the reaction TiH(NH2)F* → Ti(NH2)F* + H* on N/Ti-terminated TiN(100)
functional: harmonic transition-state theory on optB88-vdW//rev-vdW-DF2
remark: the same calculation in rev-vdW-DF2 missed its lab check on barriers
log10 of the rate constant of the forward reaction in s⁻¹ at 200 °C: 1.4
log10 of the rate constant of the forward reaction in s⁻¹ at 300 °C: 3.5
log10 of the rate constant of the forward reaction in s⁻¹ at 400 °C: 4.9
log10(k_rev/s⁻¹) at 300 °C, per site at unit coverages: 9.8

elementary step WF3* + * → WF2* + F* on W(110)
functional: harmonic transition-state theory on rev-vdW-DF2
remark: this method missed its lab check on barriers
log10 of the rate constant of the forward reaction in s⁻¹ at 200 °C: 6.2
log10 of the rate constant of the forward reaction in s⁻¹ at 300 °C: 7.4
log10 of the rate constant of the forward reaction in s⁻¹ at 400 °C: 8.3
log10(k_rev/s⁻¹) at 300 °C, per site at unit coverages: 6.8

the reaction SiHOH* → OH* + SiH* on Si-terminated tetragonal MoSi2(112)
functional: harmonic transition-state theory on optB88-vdW//rev-vdW-DF2
remark: the same calculation in rev-vdW-DF2 missed its lab check on barriers
log10 of the rate constant of the forward reaction in s⁻¹ at 200 °C: 8.3
log10 of the rate constant of the forward reaction in s⁻¹ at 300 °C: 9.0
log10 of the rate constant of the forward reaction in s⁻¹ at 400 °C: 9.6

the reaction CH3NH* → CH3N* + H* on Si-terminated Mo3Si(110)
functional: harmonic transition-state theory on optB88-vdW//rev-vdW-DF2
remark: the same calculation in rev-vdW-DF2 missed its lab check on barriers
log10 of the rate constant of the forward reaction in s⁻¹ at 200 °C: 0.1
log10 of the rate constant of the forward reaction in s⁻¹ at 300 °C: 2.5
log10 of the rate constant of the forward reaction in s⁻¹ at 400 °C: 4.1
log10(k_rev/s⁻¹) at 300 °C, per site at unit coverages: 4.5

AlH2(N(CH3)3)(ads) → AlH(N(CH3)3)(ads) + H(ads) on Cu(111)
functional: harmonic transition-state theory on optB88-vdW//rev-vdW-DF2
remark: the same calculation in rev-vdW-DF2 missed its lab check on barriers
log10 of the rate constant of the forward reaction in s⁻¹ at 200 °C: 12.0
log10 of the rate constant of the forward reaction in s⁻¹ at 300 °C: 12.3
log10 of the rate constant of the forward reaction in s⁻¹ at 400 °C: 12.4
log10(k_rev/s⁻¹) at 300 °C, per site at unit coverages: 12.2

MoO(CH2CHCH2)(a) → MoO(a) + CH2CHCH2(a) on the molybdenum (321) surface
functional: harmonic transition-state theory on rev-vdW-DF2
remark: this method missed its lab check on barriers
log10 of the rate constant of the forward reaction in s⁻¹ at 200 °C: 8.3
log10 of the rate constant of the forward reaction in s⁻¹ at 300 °C: 9.2
log10 of the rate constant of the forward reaction in s⁻¹ at 400 °C: 9.7
log10(k_rev/s⁻¹) at 300 °C, per site at unit coverages: 5.8

cyclo[C(CHCH)CHCHCHCH]_ad + O_ad → cyclo[C(CHCH)CCHCHCH]_ad + OH_ad on the (211) surface of Ir
functional: harmonic transition-state theory on optB88-vdW//rev-vdW-DF2
remark: the same calculation in rev-vdW-DF2 missed its lab check on barriers
base-10 logarithm of the per-site forward rate constant in s⁻¹ at 200 °C and unit coverages: -5.7
base-10 logarithm of the per-site forward rate constant in s⁻¹ at 300 °C and unit coverages: -2.3
base-10 logarithm of the per-site forward rate constant in s⁻¹ at 400 °C and unit coverages: 0.0
log10(k_rev/s⁻¹) at 300 °C, per site at unit coverages: -1.5

reaction Ru(dmbd)(CO)* → Ru(dmbd)* + CO* on Ru(10-11), dmbd: 2,3-dimethylbutadiene
functional: harmonic transition-state theory on r2SCAN+rVV10//rev-vdW-DF2
remark: the same calculation in rev-vdW-DF2 missed its lab check on barriers
log10 of the rate constant of the forward reaction in s⁻¹ at 200 °C: 8.3
log10 of the rate constant of the forward reaction in s⁻¹ at 300 °C: 9.2
log10 of the rate constant of the forward reaction in s⁻¹ at 400 °C: 9.9
log10(k_rev/s⁻¹) at 300 °C, per site at unit coverages: 10.0

SiHCH3* → CH3* + SiH* on Ni-terminated δ-Ni2Si(100) (b < a < c)
functional: harmonic transition-state theory on r2SCAN+rVV10//rev-vdW-DF2
remark: the same calculation in rev-vdW-DF2 missed its lab check on barriers
log10 of the rate constant of the forward reaction in s⁻¹ at 200 °C: 1.8
log10 of the rate constant of the forward reaction in s⁻¹ at 300 °C: 3.7
log10 of the rate constant of the forward reaction in s⁻¹ at 400 °C: 5.0
log10(k_rev/s⁻¹) at 300 °C, per site at unit coverages: 8.0

the reaction cyclo[C(CHCH3)CCHCHCH]* → cyclo[C(CCH3)CCHCHCH]* + H* on Si-terminated NiSi2(111)
functional: harmonic transition-state theory on optB88-vdW//rev-vdW-DF2
remark: the same calculation in rev-vdW-DF2 missed its lab check on barriers
log10 of the rate constant of the forward reaction in s⁻¹ at 200 °C: 1.8
log10 of the rate constant of the forward reaction in s⁻¹ at 300 °C: 3.8
log10 of the rate constant of the forward reaction in s⁻¹ at 400 °C: 5.3
log10(k_rev/s⁻¹) at 300 °C, per site at unit coverages: 6.1

the reaction CH3CH2CH2* → CH3CH2CH* + H* on Co/Si-terminated CoSi(100)
functional: harmonic transition-state theory on optB88-vdW//rev-vdW-DF2
remark: the same calculation in rev-vdW-DF2 missed its lab check on barriers
log10 of the rate constant of the forward reaction in s⁻¹ at 200 °C: 7.8
log10 of the rate constant of the forward reaction in s⁻¹ at 300 °C: 8.8
log10 of the rate constant of the forward reaction in s⁻¹ at 400 °C: 9.5
log10(k_rev/s⁻¹) at 300 °C, per site at unit coverages: 12.1

Ru(PF3)2* dissociation to Ru(PF3)* + PF3* over the Ru/Si-terminated CsCl-type RuSi(110) slab
functional: harmonic transition-state theory on optB88-vdW//rev-vdW-DF2
remark: the same calculation in rev-vdW-DF2 missed its lab check on barriers; an earlier saddle may be higher
log10 of the rate constant of the forward reaction in s⁻¹ at 200 °C: -0.4
log10 of the rate constant of the forward reaction in s⁻¹ at 300 °C: 1.9
log10 of the rate constant of the forward reaction in s⁻¹ at 400 °C: 3.5
log10(k_rev/s⁻¹) at 300 °C, per site at unit coverages: 4.6

the reaction OH* → H* + O* on Rh(211)
functional: harmonic transition-state theory on optB88-vdW//rev-vdW-DF2
remark: the same calculation in rev-vdW-DF2 missed its lab check on barriers
log10 of the rate constant of the forward reaction in s⁻¹ at 200 °C: 4.1
log10 of the rate constant of the forward reaction in s⁻¹ at 300 °C: 5.7
log10 of the rate constant of the forward reaction in s⁻¹ at 400 °C: 6.8
log10(k_rev/s⁻¹) at 300 °C, per site at unit coverages: 5.9

SiCl3N(CH3)2* dissociation to N(CH3)2* + SiCl3* on CoSi2(111)-Si
functional: harmonic transition-state theory on r2SCAN+rVV10//rev-vdW-DF2
remark: the same calculation in rev-vdW-DF2 missed its lab check on barriers; only an estimate, as no saddle converged
log10 of the rate constant of the forward reaction in s⁻¹ at 200 °C: -0.9
log10 of the rate constant of the forward reaction in s⁻¹ at 300 °C: 1.2
log10 of the rate constant of the forward reaction in s⁻¹ at 400 °C: 2.8
log10(k_rev/s⁻¹) at 300 °C, per site at unit coverages: -6.6
log10 of the reaction probability per incident gas molecule at 300 °C: -11.0

Ni(CO)2(ads) → Ni(CO)(ads) + CO(ads) on NiSi(010) (Ni–Si termination, axis order b < a < c)
functional: harmonic transition-state theory on RPBE//rev-vdW-DF2
log10 of the rate constant of the forward reaction in s⁻¹ at 200 °C: 12.4
log10 of the rate constant of the forward reaction in s⁻¹ at 300 °C: 12.4
log10 of the rate constant of the forward reaction in s⁻¹ at 400 °C: 12.5
log10(k_rev/s⁻¹) at 300 °C, per site at unit coverages: 9.6

decomposition SiF3I* → SiF3* + I* over Si-terminated PtSi(011), indexed with b < a < c
functional: harmonic transition-state theory on optB88-vdW//rev-vdW-DF2
remark: the same calculation in rev-vdW-DF2 missed its lab check on barriers
log10 of the rate constant of the forward reaction in s⁻¹ at 200 °C: 8.7
log10 of the rate constant of the forward reaction in s⁻¹ at 300 °C: 9.3
log10 of the rate constant of the forward reaction in s⁻¹ at 400 °C: 9.8
log10(k_rev/s⁻¹) at 300 °C, per site at unit coverages: -3.4
log10 of the reaction probability per incident gas molecule at 300 °C: -3.4